Computed values

* (101)-oriented alpha-cristobalite SiO2 with 4.9 Q3 Si-OH surface sites per nm², band of the O-H stretch of weakly hydrogen-bonded OH bonded to Si (the higher in wavenumber of 2 such; 2 modes per cell) at the reacting site before the step O-H* + Hf(MeCp)2Me(OMe) → O-Hf(MeCp)2Me* + MeOH, in-plane cell area of 1.6 nm²: r²SCAN+rVV10 mean length of the stretching bonds 0.964 Å, Cartesian force constant between the bond's two atoms (along the bond) 48.9 eV/Å², hydrogen-bond length from H to O 2.55 Å